Simulation summary

According to r²SCAN on HSE06 geometries, the point defect C_Al in alpha-Al2O3 (charge 0, spin 1/2, about C3 symmetry, nucleus: Al with 6 O at 1.76 to 2.19 Å, 2.95 Å from the atom with the most spin, mean of 3 alike) (remark: the sign means little, as η is near 1) has a quadrupole coupling eQVzz/h of ²⁷Al of -7.87 MHz. According to PBEsol on HSE06 geometries, the point defect Ge_Al in AlN (charge 0, spin 1/2, about Cs symmetry, nucleus: Al with 4 N at 1.89 to 1.90 Å, 5.22 Å from the atom with the most spin, mean of 2 alike) (remark: this charge is never the stable one) has a quadrupole coupling eQVzz/h of ²⁷Al of 1.72 MHz and a net spin on the atom (in its Voronoi cell) of 0.003 electrons.